When trigonal IrMg₃Pt₂Y₃ in #157 is calculated with LDA, the electronic density of states near the Fermi level (within about 0.4 eV) is 0.664 states/eV per atom.